First-principles data

| compound | symmetry | system | theory | remark | surface energy σ [J m-2] |
|---|---|---|---|---|---|
| tetragonal AgTaHf(100) slab | P4/nmm | t_film = 13.5 Å | HSE06 | doubtful: it includes the strain energy of another functional's geometry | 2.08 |
| trigonal Pd3Co3Fe2(11-20) slab | P3m1 | t_film = 6.6 Å | r2SCAN | - | 1.97 |
| monoclinic TlThTe2Br(100) slab | P2_1/m | t_film = 9.1 Å | r2SCAN+SOC | - | 0.07 |
| monoclinic TaLaCa2O6(010) slab | C2/m | t_film = 8.8 Å | SevenNet-0 (machine-learned potential) | doubtful: the cells may differ in a second way, such as a distortion that only some of them made, so their differences needn't come from the stated change | 1.12 |
| monoclinic CaLi2Br4(110) slab | C2/m | t_film = 16.2 Å | PBEsol | - | 0.23 |
| rhombohedral Al2Ga3N2As3(11-20) slab | R3m | t_film = 7.3 Å | PBEsol | - | 0.23 |
| orthorhombic HgCd2SSe2(010) slab | Cmc2_1 | t_film = 3.7 Å | sX-LDA | doubtful: it includes the strain energy of another functional's geometry | 0.31 |
| cubic Cs2GeBr6(110) slab | Fm-3m | t_film = 15.1 Å | BLYP+D3(BJ) | doubtful: it includes the strain energy of another functional's geometry | 0.28 |